Compound & Symmetry & Case & Method & Remark & Result \\
\hline
alumina (Al2O3) & - & primary knock-on oxygen atom, structure: corundum, PKA coordination: 4 Al, cell: 190 atoms, temperature: 0 K, recoil angle to [10-10]: ~3°, angle from head-on to a bonded neighbor: 39°, impact parameter: 0.2 Å (O atom 2.9 Å ahead) & r2SCAN molecular dynamics & this method missed its lab check in oxides; from the kinematics of one head-on collision with a free atom & kinematic threshold energy E_th of incident Xe ions for any lasting lattice damage 139 eV; minimum electron kinetic energy to reach the recoil threshold for any residual lattice damage 303 keV \\
reaction RuF* → Ru* + F* on Ru(0001) precovered with 7.9 SiF per nm² & - & slab cell with a surface area of 1.02 nm² & optB88-vdW//rev-vdW-DF2 & the same calculation in rev-vdW-DF2 missed its lab check on clean surfaces' barriers; the layer rearranges into a lower form than its reference; the layer has a lower arrangement that the search missed; the barrier may be too high, as the path starts above the reactants' lowest state; counts from the reactant's rearranged layer; the top may be too high, as its layer is in a higher form than the reactant's; the search may have missed a lower arrangement of the layer; a lower path, on which other bonds change too, may exist & E_TS − E_IS, with the adsorbed reactant as initial state 1.81 eV \\
FeTaP & #62 & at the r2SCAN equilibrium geometry, lattice constants ordered b < a < c & r2SCAN + SOC & - & ballistic conductance per unit area across the (111) plane 0.199 ×10¹⁵ S/m² \\
CoSi2 & Fm-3m & randomly placed interstitial O atoms, 5.8 per 100 lattice sites, atoms at rest, averaged over directions & PBEsol + Kubo-Greenwood & not checked against measurements; not fully relaxed & ρ_0 58.8 μΩ-cm; residual resistivity per unit defect concentration 10 μΩ cm per % of sites \\
amorphous InGaZnO4 with a low mass density of 5.53 g cm⁻³ & - & O atom (bonded to 2 Ga and 1 Zn at 1.84 to 2.05 Å), sample 4, generated by quenching, no defect introduced & r²SCAN & such values missed their lab check; a learned potential made the glass & oxygen-17 quadrupolar coupling C_Q 4.82 MHz; electric field gradient asymmetry parameter 0.35 \\
CuAu-ordered Ga0.5Al0.5As & #115 & W on the Ga site, ordered compound, μ_i set to the pure elements & rev-vdW-DF2 with HSE06 band edges & not checked against measurements & formation energy (E_F = E_g/2) 3.68 eV; q minimizing the formation energy E_f(q) at E_F = E_g/2 above the VBM 1 e \\
the reaction Mo(N(CH3)2)4(g) + Si2H6(g) → MoSi2(s) + 4 CH3NCH2(g) + 5 H2(g) & - & - & optB88-vdW//rev-vdW-DF2 & this method missed its lab check, putting depositions too far uphill & reaction energy (electronic) 1.86 eV; Gibbs free energy of reaction at 200 °C and 1 bar partial pressure of each gas -3.27 eV; Gibbs free energy of reaction at 300 °C and 1 bar partial pressure of each gas -4.18 eV; Gibbs free energy of reaction at 400 °C and 1 bar partial pressure of each gas -5.09 eV \\
gaseous ZrCl3(NHtBu)⁻ & - & doublet, anion of: (tert-butylamido)trichlorozirconium & ωB97X-D3(BJ) & - & maximum Cl–Zr–N valence angle 118 deg \\
beta-silicon nitride & - & Au on the Si site, total magnetic moment 0 μB for q = -1 and 1 μB for q = -2, metastable configuration at q = -2 & HISS & the spin is unsure & ΔQ (-1/-2) 6.28 amu^½ Å; largest atomic displacement between the -1 and -2 charge states 0.49 angstrom \\
Mg3Cd & P63/mmc & r2SCAN structure & r²SCAN & - & average carrier speed at the Fermi level 10.5 ×10⁵ m/s \\
first intermediate in HF-induced Si–O bond rupture in water for a Si(OSiH3)F2–OSiH3 cluster representing SiO2 & - & 2 further explicit waters, etchant at 1 mol/L, associative path; at this point: adduct & B3LYP-D4/C-PCM & - & internuclear distance of the scissile Si–O bond to the leaving group 1.669 angstrom \\
interstitial C near the interface of SiO2 on the polar faces of 4H-SiC & - & 2.1 Å into the amorphous SiO2 from interface 1, the Si face, (0001), of 4H-SiC against SiO2, bonded to 1 O at charge +2, bonded to 1 H + 1 O + 1 Si at charge -1 & HSE & one site in one model; the defect moves or rebonds away from this site; this method missed its lab check & C-13 A_iso for the atom with the most unpaired spin in the -1 charge state 44.7 MHz \\